Computed values

formula & symmetry & case & method & nearest-neighbor distance averaged over all atoms [angstrom] & film thickness measured between the outermost atomic centers [angstrom] & shortest interatomic distance [angstrom] \\
\hline
CaMgZn$_2$Al & No. 119 & (1 0 0)-oriented surface, film 12.6 angstroms in thickness & DFT-r2SCAN & 2.652 & 10.60 & 2.430 \\
Cu$_3$BiSe$_4$ & No. 31 & (1 1 0)-oriented surface, film 10.4 angstroms in thickness & DFT-r2SCAN & 2.390 & 9.914 & 2.280 \\